Compound, Space group, Functional, Result
B4PBiSb2, No. 160, rSCAN, E_form 0.4 eV atom⁻¹
K2TeCl4, I4/mmm, GGA-PBEsol, static dielectric constant κ 7